N on O's site in amorphous In-Ga-Zn oxide (In:Ga:Zn = 2:3:1), at an O site originally bonded to Ga at 1.87 Å, Ga at 2.04 Å, In at 2.26 Å, In at 2.41 Å, Fermi level at the conduction band minimum, against ½N2 and ½O2 | DFT-HSE06 (remark: a learned potential made the glass; not checked against measurements, and a related check on crystals missed; a single hole may be bound too weakly; one site in one model; may include the glass's own relaxation) | E^f (q = 0) 4.77 eV
Ru(C2H5)Cp(CO) adsorbed on Ru(10-11) | RPBE//rev-vdW-DF2 (remark: the same calculation in rev-vdW-DF2 missed its lab check; a bond is so stretched that an adsorbate may be little more than its pieces) | E_f (vs. Ru(s), CH4(g), H2O(g), H2(g)) 8.88 eV
SiCl2N(CH3)2 on the Ru/Si-terminated CsCl-type RuSi(110) surface | optB88-vdW//rev-vdW-DF2 (remark: the same calculation in rev-vdW-DF2 missed its lab check) | formation energy with gas-phase CH4, NH3, SiH4, HCl and H2 molecules as reference -2.06 eV
fluorine-on-oxygen substitutional defect in amorphous indium-gallium-zinc oxide (In:Ga:Zn molar ratio of 1:1:2), mean over sites, EF = E_CBM, vs. ½F2 and ½O2 | HSE06 (relaxed in HSE06) (remark: a learned potential made the glass; not checked against measurements) | E^f (q = +1) -0.61 eV
H atom adsorbed on Mo(110) at a Si precoverage of 14.3 nm⁻², A = 1.12 nm² | r2SCAN+rVV10//rev-vdW-DF2 (remark: the same calculation in rev-vdW-DF2 missed its lab check on clean surfaces) | formation energy relative to H2(g) -0.46 eV | adsorption energy difference from the bare surface (positive if weaker) 0.35 eV
oxygen vacancy in amorphous mixed In–Ga oxide, metal ratio In:Ga = 1:2, site-averaged, EF at the CBM, relative to ½O2 | DFT-HSE06 (remark: a learned potential made the glass; not checked against measurements) | E^f (q = +2) 3.79 eV
near-interfacial H_i defect in an a-HfO2/a-InGaZn4O7 stack, depth of 1.6 Å in amorphous InGaZn4O7 from interface 2, 1 O neighbor(s) in charge state +1, 1 Hf and 2 Zn neighbor(s) in charge state -1, EF = E_VBM of a-InGaZn4O7, referenced to molecular H2 | DFT-r2SCAN (remark: one site in one model; its depth differs with its charge; not checked against measurements) | defect formation energy E_f for q = -1 3.27 eV
O interstitial in amorphous In-Ga-Zn-O (In:Ga:Zn = 5:1:3), at a site where it rests at charge 0 as a peroxide ion, with O bonded to Ga at 2.03 Å, Zn at 2.14 Å, In at 2.37 Å, and O bonded to Zn at 2.13 Å, Zn at 2.21 Å, In at 2.31 Å, Fermi level at the conduction band minimum, against ½O2 | HISS (remark: a learned potential made the glass; not checked against measurements, and a related check on crystals missed; a single hole may be bound too weakly; one site in one model) | E^f (q = -1) -0.15 eV